DFT results

According to ωB97X-D3(BJ), gaseous GeI3 (name: triiodogermyl radical) has a centre-to-ligand Ge–I distance of 2.490 Å and an I–Ge–I angle of 109 deg.